Computed values

- La2CrRh3As4 (lanthanum chromium rhodium arsenide) (P-4m2): r²SCAN (remark: metallic, and in good metals electrons carry most of the heat) bulk over shear modulus 2.40, longitudinal sound speed 4.82 km/s, transverse sound speed 2.49 km/s, mean sound speed 2.79 km/s, Debye temperature 312 K, minimum lattice thermal conductivity 0.77 W/(m K)